FeO(OH) (I4/m): calculated and measured properties

Density: calculated: r²SCAN+U 3.52 g/cm³; GGA-PBE 3.52 g/cm³ | measured: 3.555 g/cm³ (akaganeite (β), calculated from X-ray cell)